Computed values

a-As₂Se₃, reaction Se-Se + H2 → Se-H + H-Se of one molecule with one Se-Se bond, one bond chosen as typical (2.37 Å), attacked Se coordinated by 1 Se and 1 As, leaving Se by 1 Se and 1 As, angle to the bond 101° by PBE0-D3(BJ) on r2SCAN+rVV10 geometries (remark: not checked against measurements; a learned potential made the glass) => E(pre-reaction complex) − E(empty glass) − E(free molecule) 0.00 eV
amorphous HfSiO4, reaction Si-O + CH3OH → Si-OCH3 + H-O of one molecule with one Si-O bond, at one 1.62 Å bond picked for a low transition state, with the attacked Si bonded to 4 O, and the leaving O to 1 Si and 2 Hf at angles of 93° and 171° to the bond by rev-vdW-DF2 on r2SCAN+rVV10 geometries (remark: not checked against measurements; a learned potential made the glass; other bonds change too; the search is unsure in glasses with a metal) => E(pre-reaction complex) − E(empty glass) − E(free molecule) -0.36 eV
a-SiCN:H with 21 at.% H (modeled as Si₄₆N₃₂C₂₆H₂₈), reaction Si-C + HCl → Si-Cl + H-C of one molecule with one Si-C bond, one 1.94 Å bond chosen for a low-energy saddle point, first shell 2 N + 2 C around the attacked Si and 4 Si around the leaving C, whose remaining bonds make angles of 85°, 91° and 134° with that bond by r2SCAN on r2SCAN+rVV10 geometries (remark: not checked against measurements; the glass is a bond-switching model; this glass's gap and easiest reactions may be those of defects) => E(pre-reaction complex) − E(empty glass) − E(free molecule) -0.29 eV
a-GeS₂, reaction Ge-S + H2 → Ge-H + H-S of one molecule with one Ge-S bond, for one 2.33 Å Ge–S bond chosen for its low-energy transition state, attacked Ge coordinated by 4 S, leaving S by 3 Ge, Ge–S–Ge angles 76° and 81° to that bond by r2SCAN+rVV10 (remark: not checked against measurements; a learned potential made the glass) => E(pre-reaction complex) − E(empty glass) − E(free molecule) -0.05 eV
a-Ta₃N₅, reaction Ta-N + H2 → Ta-H + H-N of one molecule with one Ta-N bond, single reaction site chosen for low ETS and low E_product, 2.2 Å bond, first shell of attacked Ta: 6 N, of leaving N: 3 Ta, θ at N = 94° and 172° relative to the bond by rev-vdW-DF2 on r2SCAN+rVV10 geometries (remark: not checked against measurements; a learned potential made the glass; the search is unsure in glasses with a metal) => E(pre-reaction complex) − E(empty glass) − E(free molecule) 0.57 eV
Si₃₀C₁₀O₅₅H₃₀ model of organosilicate glass (SiCOH) with a methyl-to-silicon ratio of 1:3, reaction Si-O + CH3OH → Si-OCH3 + H-O of one molecule with one Si-O bond, one scissile bond of 1.62 Å selected for a low-lying transition state, with 4 O around the target Si and 2 Si around the leaving O, whose other bond is at 122° to it by PBE0-D3(BJ) on r2SCAN+rVV10 geometries (remark: not checked against measurements; the glass is a bond-switching model) => E(pre-reaction complex) − E(empty glass) − E(free molecule) -0.58 eV
FSG dielectric (SiOF) with [F] = 7 at.% (Si₃₆F₈O₆₈), reaction Si-O + H2S → Si-SH + H-O of one molecule with one Si-O bond, attack at the Si of one SiO4 unit, 1.61 Å bond taken as typical, leaving O shared by 2 Si with a bridging angle of 168° by r2SCAN+rVV10 (remark: not checked against measurements; the glass is a bond-switching model) => E(pre-reaction complex) − E(empty glass) − E(free molecule) 0.12 eV
a-ZrSiO₄, reaction Si-O + NH3 → Si-NH2 + H-O of one molecule with one Si-O bond, for cleavage of an individual 1.64 Å Si–O bond chosen for a low-lying transition state, target Si bearing 4 O, departing O shared by 1 Si and 2 Zr at 100° and 137° to that bond by r2SCAN on r2SCAN+rVV10 geometries (remark: not checked against measurements; a learned potential made the glass; other bonds change too; the search is unsure in glasses with a metal) => E(pre-reaction complex) − E(empty glass) − E(free molecule) -0.73 eV
P2O5-SiO2 glass with an atomic ratio Si:P of 8:1 (model composition Si₃₂P₄O₇₄), reaction P-O + CH3OH → P-OCH3 + H-O of one molecule with one P-O bond, for one 1.59 Å P–O bond chosen for a low-energy transition state, attacked P bonded to 4 O, leaving O bonded to 1 P and 1 Si with a bond angle of 136° by r2SCAN on r2SCAN+rVV10 geometries (remark: not checked against measurements; the glass is a bond-switching model) => E(pre-reaction complex) − E(empty glass) − E(free molecule) -0.16 eV
amorphous SiO₂ structure of typical density obtained via bond-switching moves, reaction Si-O + H2 → Si-H + H-O of one molecule with one Si-O bond, attack at the Si of one SiO4 unit, 1.62 Å bond taken as typical, leaving O shared by 2 Si with a bridging angle of 127° by PBE0-D3(BJ) on r2SCAN+rVV10 geometries (remark: not checked against measurements; the glass is a bond-switching model) => E(pre-reaction complex) − E(empty glass) − E(free molecule) -0.03 eV